Computed values

| crystal | space group | functional | result |
|---|---|---|---|
| trigonal rubidium silver chromium oxide Rb3AgCr2O8 | No. 164 | MACE-MPA-0 (machine-learned potential) | elastic constant C44 5.11 GPa; highest zone-centre vibration of the computed cell 940.1 cm⁻¹ |
| trigonal intermetallic La2Pd4CdPb | No. 164 | PET-MAD-S 1.6 (machine-learned potential) | elastic constant C44 25.22 GPa |